DFT results

Q: What does DFT-HSE06 give for a neutral Zn-on-Mg antisite in MgZn5S5Se (P3m1, no. 156) (calculated in a cell of 48 atoms)?
A: The mean outward shift of the defect site's first shell of neighbours is -0.064 Å and the largest shift of a host atom is 0.078 Å.